DFT results

## TiPd4Au4 (I4/mmm)
r²SCAN results
mean Bader charge (Ti): 1.65 e
mean Bader charge (Pd): -0.18 e
mean Bader charge (Au): -0.23 e

## K2Pd3Se4 (Fddd)
r²SCAN+rVV10 results
field gradient Vzz (K): -0.88 ×10²¹ V/m²
field gradient's asymmetry (K): 0.87
quadrupole coupling size (K): 1.28 MHz
highest NQR line (K): 0.715 MHz
field gradient Vzz (Se): -3.20 ×10²¹ V/m²
field gradient's asymmetry (Se): 0.87

## Ir₃In₂S₂ (iridium indium sulfide) (R3̄m, No. 166)
r²SCAN results
mean interband ε2 from 800 to 2500 nm: 10

## Sr₂CoH₅ (strontium cobalt hydride) (I4mm, No. 107)
r²SCAN results
nearest neighbours (Co–H): 1.57 Å
nearest neighbours (Sr–H): 2.61 Å

## P1 Rb1 Se4 Sr1 (P2₁/m, No. 11)
r²SCAN + SOC results
valence spin splitting: 0.00 meV
valence spin splitting coefficient α: 0.00 eV Å
conduction spin splitting: 0.00 meV
conduction spin splitting coefficient α: 0.00 eV Å

## Ca₂Rh₅InP₂ (calcium rhodium indium phosphide) (P4/mbm, No. 127)
r²SCAN results
elastic constant (C11): 194 GPa
elastic constant (C12): 91.8 GPa
elastic constant (C13): 104 GPa
elastic constant (C33): 260 GPa
elastic constant (C44): 66.1 GPa
elastic constant (C66): 65.2 GPa

## Ba₂Al intermetallic (I4/mmm, No. 139)
r²SCAN+rVV10 results
field gradient Vzz (Ba): 4.30 ×10²¹ V/m²
field gradient's asymmetry (Ba): 0.04
quadrupole coupling size (Ba): 24.6 MHz
highest NQR line (Ba): 12.3 MHz
field gradient Vzz (Al): -0.61 ×10²¹ V/m²
field gradient's asymmetry (Al): 0.10

## ZrTa₂Te₆ (zirconium tantalum telluride) (C2/m, No. 12)
r²SCAN+rVV10 results
quadrupole coupling size (Ta): 1403 MHz
highest NQR line (Ta): 299 MHz

## ScIrPtAl (F-43m)
r²SCAN results
absorption of a small sphere in water (400 to 700 nm): 21 μm²/μm³
absorption of a small sphere in water (700 to 1350 nm): 6.9 μm²/μm³

## BaLa₅In₄ intermetallic (P4/mmm, No. 123)
r²SCAN results
mean Bader charge (Ba): 0.48 e
mean Bader charge (La): 0.93 e
mean Bader charge (In): -1.28 e

## Cs3 Ge1 Te3 (C2/c, No. 15)
r²SCAN+rVV10 results
mean electron effective mass: 0.73 m_e

## C₃₂H₃₀Cl₂N₆Pd (C2, No. 5)
r²SCAN+rVV10 results
volume: 10.1 Å³/atom